Calculated properties

Calculations on the (Si_{Hf}–Cu_{i}) defect complex in baddeleyite-type HfO2 (charge +2, spin 1/2, about C1 symmetry, nucleus: Hf with 7 O at 2.08 to 2.21 Å and 1 Cu at 2.74 Å, 2.74 Å from the atom with the most spin) with r2SCAN on HSE06 geometries yield a net spin on the atom (in its Voronoi cell) of -0.005 electrons.